First-principles data

1. hexagonal AlN (No. 186), recoil event initiated on the aluminum sublattice, wurtzite structure, bonded to 4 N, 192-atom cell at 0 K, kicked along [-0.51 0.89 -0.38 -1], 42° from pointing at a bonded neighbour, on a line that passes 0.5 Å from the N atom 4.3 Å ahead: r2SCAN molecular dynamics largest single-atom E_kin excluding the struck atom, following a recoil of 11.9 eV 1.5 eV, largest single-atom E_kin excluding the struck atom, following a recoil of 14.3 eV 1.8 eV, largest single-atom E_kin excluding the struck atom, following a recoil of 17.2 eV 2.1 eV, largest single-atom E_kin excluding the struck atom, following a recoil of 20.6 eV 2.4 eV, largest single-atom E_kin excluding the struck atom, following a recoil of 24.8 eV 2.9 eV, largest single-atom E_kin excluding the struck atom, following a recoil of 29.7 eV 3.5 eV
2. amorphous gallium-zinc oxide (1:5 Ga:Zn), O atom (bonded to 1 Ga and 2 Zn; 3.03 Å from the defect) at an O vacancy holding one H (charge +1; as H on metal; the missing O was bonded to 4 Zn; nearest metals Zn at 1.7 Å, Zn at 2.1 Å, Zn at 2.8 Å, Zn at 3.2 Å and Zn at 3.6 Å): r2SCAN meta-GGA (remark: such values missed their lab check; a learned potential made the glass; includes a lasting rearrangement of the glass) ¹⁷O quadrupole coupling constant (C_Q) 4.98 MHz, ηQ 0.32
3. wurtzite BeO, phosphorus replacing oxygen (PO), neutral, 1 unpaired electron, 1e20 defects/cm³: PBEsol (partly with r2SCAN force constants) + T-matrix and Boltzmann transport (remark: the same calculation in r2SCAN missed its lab check; leaves out scattering by the defect's spin or reorientation; the change in the bonds probably reaches beyond the atoms calculated; from a small supercell, whose images affect the defect strongly; rough, as an atom is too loosely held to be harmonic) mean phonon-defect scattering rate at 3 THz (force-constant perturbation only) 40 ns⁻¹, mean phonon-defect scattering rate at 4 THz (force-constant perturbation only) 37 ns⁻¹, mean phonon-defect scattering rate at 6 THz (force-constant perturbation only) 57 ns⁻¹, mean phonon-defect scattering rate at 8 THz (force-constant perturbation only) 170 ns⁻¹, mean phonon-defect scattering rate at 12 THz (force-constant perturbation only) 140 ns⁻¹, mean phonon-defect scattering rate at 16 THz (force-constant perturbation only) 130 ns⁻¹
4. alpha-Al2O3 (No. 167), osmium replacing aluminum (OsAl), net spin 2 μB at charge +3 and 3 μB at charge +2: HSE06 hybrid DFT (remark: such values missed their lab check) luminescence band width at 0 K for capture of an electron by the defect with charge +3 0.72 eV
5. Si-O bond breaking by HF2⁻(aq) in SiO2 modeled as a Si(OH)3-OSiH3 cluster, 3 further explicit waters, etchant at 1 mol/L, associative path: ωB97M-V/SMD//B3LYP-D4 (remark: this method missed its lab check) electronic energy ΔE of the prereaction complex referenced to the free reactants -51.4 kJ mol⁻¹, electronic energy change from the isolated reactants to the first TS (silicon–fluorine bond formation and hydrogen transfer) -21.9 kJ mol⁻¹, electronic energy of the intermediate adduct with respect to the isolated reactants -47.6 kJ mol⁻¹, ΔE(TS2, Si–O cleavage + H transfer) vs. separated reactants -31.3 kJ mol⁻¹, electronic energy of the product complex relative to the isolated reactants -60.9 kJ mol⁻¹
6. electron-attachment-induced fragmentation of gaseous Te(SH) into SH⁻ and a neutral tellurium atom: r2SCAN-D4//ωB97X-D3(BJ) (remark: not checked against measurements) thermochemical threshold at 0 K 0.16 eV
7. ZnO, vacancy-gallium pair (VZn–GaZn), charge 0, spin 1/2, about C1 symmetry, nucleus: O with 3 Zn at 2.00 to 2.01 Å, with the most spin: r2SCAN on HSE06 geometries (remark: in a test radical the isotropic part was over 25% off the all-electron value) isotropic ¹⁷O hyperfine constant A_iso -67.0 MHz, anisotropic ¹⁷O hyperfine coupling constant b (A∥ = a + 2b) -80.5 MHz
8. elementary step cyclo[C(CHC)CCCHCHCH]* + O* -> cyclo[C(CC)CCCHCHCH]* + OH* on the Mo(321) surface: RPBE//rev-vdW-DF2 activation energy relative to the separately adsorbed reactants 1.77 eV
9. H⁻ + GeH(OH2)⁺ ion-pair channel of gas-phase GeH2(OH2) under electron impact: CCSD(T)//ωB97X-D3(BJ) (remark: not checked against measurements) thermochemical threshold at 0 K 8.74 eV
10. loss of F⁻ from AuF2 on gas-phase electron attachment to leave neutral AuF: ωB97M-V//ωB97X-D3(BJ) (remark: not checked against measurements; includes a large, rough spin-orbit shift) thermochemical threshold at 0 K -0.36 eV
11. gaseous PEt2⁺, singlet, cation of: diethylphosphorus: ωB97X-D3(BJ) minimum center–ligand bond length r(P–C) 1.789 angstrom, max. central atom-ligand distance d(P-C) 1.809 angstrom, carbon–phosphorus–carbon angle 103 deg
12. amorphous gallium-zinc oxide (5:1 Ga:Zn), Ga atom (neighbours O at 1.90, 1.91, 1.94 and 1.95 Å; nearest metal Ga at 2.66 Å; 2.36 Å from the defect) at an O vacancy (charge +1; the missing O was bonded to 3 Ga; nearest metals Ga at 1.9 Å, Ga at 2.1 Å, Ga at 2.4 Å, Ga at 2.4 Å and Ga at 3.2 Å): r2SCAN meta-GGA (remark: not checked against measurements; a learned potential made the glass; this method's Ga and In couplings were 30 to 70% too small in two measured radicals; the isotropic part lacks core polarization; this form is never the stable one in HSE06) Ga-69 isotropic HFCC 967 MHz, gallium-69 principal hyperfine value of least magnitude 920 MHz, intermediate-magnitude principal component of the gallium-69 hyperfine interaction 925 MHz, largest-magnitude principal component of the gallium-69 hyperfine interaction 1057 MHz